Computed values

Ti2Pt3SSe9 (space group P3m1) by PBE+D3(BJ) -> formation energy -0.67 eV/atom
Li2GeCrS6 (space group R3) by PBEsol -> formation energy -0.53 eV/atom
LuNi5Sn (space group Pnma) by PBE -> formation energy -0.38 eV/atom
ordered ReS0.5Se0.5Te (space group P3m1) by PBEsol (remark: doubtful: it includes the strain energy of another functional's geometry) -> formation energy 0.09 eV/atom